First-principles data

La2ReO6 (P21/c, No. 14) by a test of r2SCAN's magnetic order (no splitting calculated) → mean AM spin splitting at the HSE06 level 0.000 eV
AgFeCl3 (Cc) by a study of an altermagnet's splitting in HSE06 (with r2SCAN+rVV10's k-mesh correction) (remark: from a coarse k-mesh) → mean AM spin splitting at the HSE06 level 0.042 eV
Li3SrOsN3 (R-3, No. 148) by a test of r2SCAN's magnetic order (no splitting calculated) → mean AM spin splitting at the HSE06 level 0.000 eV
zinc-blende CoO (F-43m) by a test of r2SCAN+U's magnetic order (no splitting calculated) → mean AM spin splitting at the HSE06 level 0.000 eV
NaMnH3 (Pm-3m, No. 221) by a test of r2SCAN's magnetic order (no splitting calculated) → mean AM spin splitting at the HSE06 level 0.000 eV
BeCoO2 (P41212) by a test of r2SCAN+U's magnetic order (no splitting calculated) → mean AM spin splitting at the HSE06 level 0.000 eV
low-temperature orthorhombic La2NiO4 by a study of an altermagnet's splitting in HSE06 (with r2SCAN+U's k-mesh correction) → mean AM spin splitting at the HSE06 level 0.013 eV
K2CuMnFeS4 (P4222) by a study of an altermagnet's splitting in HSE06 (with r2SCAN's k-mesh correction) → mean AM spin splitting at the HSE06 level 0.059 eV
FeSeO4 (Cmcm) by a study of an altermagnet's splitting in HSE06 (with r2SCAN+U's k-mesh correction) → mean AM spin splitting at the HSE06 level 0.007 eV
NiMnBr4 (P21212) by a study of an altermagnet's splitting in HSE06 (with r2SCAN+U+rVV10's k-mesh correction) → mean AM spin splitting at the HSE06 level 0.059 eV
CuMg3O4 (I4/mcm, No. 140) by a test of r2SCAN's magnetic order (no splitting calculated) → mean AM spin splitting at the HSE06 level 0.000 eV
GaRuO4 (I41md, No. 109) by a study of an altermagnet's splitting in HSE06 (with r2SCAN+rVV10's k-mesh correction) → mean AM spin splitting at the HSE06 level 0.117 eV
CsMn2AsPo (C2/m) by a test of r2SCAN+rVV10's magnetic order (no splitting calculated) → mean AM spin splitting at the HSE06 level 0.000 eV
TlBa2RuO6 (C2/m, No. 12) by a test of r2SCAN's magnetic order (no splitting calculated) → mean AM spin splitting at the HSE06 level 0.000 eV
InMoF4 (I41md, No. 109) by a study of an altermagnet's splitting in HSE06 (with r2SCAN+U's k-mesh correction) → mean AM spin splitting at the HSE06 level 0.089 eV
VTcI6 (P42/m) by a study of an altermagnet's splitting in HSE06 (with r2SCAN+rVV10's k-mesh correction) → mean AM spin splitting at the HSE06 level 0.142 eV
Mo2O5 (Fddd) by a study of an altermagnet's splitting in HSE06 (with r2SCAN+U's k-mesh correction) (remark: from a coarse k-mesh) → mean AM spin splitting at the HSE06 level 0.576 eV
CrThS3 (Pnma, No. 62) by a test of r2SCAN's magnetic order (no splitting calculated) → mean AM spin splitting at the HSE06 level 0.000 eV
CsFeF3 (P4/mmm, No. 123) by a test of r2SCAN's magnetic order (no splitting calculated) → mean AM spin splitting at the HSE06 level 0.000 eV
LiMgIrO4 (Imma, No. 74) by a test of r2SCAN's magnetic order (no splitting calculated) → mean AM spin splitting at the HSE06 level 0.000 eV
CoB2O4 (Pc) by a test of r2SCAN+U's magnetic order (no splitting calculated) → mean AM spin splitting at the HSE06 level 0.000 eV
Fe2VS4 (Pc) by a test of r2SCAN+rVV10's magnetic order (no splitting calculated) → mean AM spin splitting at the HSE06 level 0.000 eV
ZnMn2O4 (I41/amd) by a study of an altermagnet's splitting in HSE06 (with r2SCAN's k-mesh correction) (remark: from a coarse k-mesh) → mean AM spin splitting at the HSE06 level 0.073 eV
Li3RuO4 (P4122, No. 91) by a test of r2SCAN's magnetic order (no splitting calculated) → mean AM spin splitting at the HSE06 level 0.000 eV